Calculated properties

Al3NbO6 (C2/m); r²SCAN; ΔH_f: -3.00 eV per atom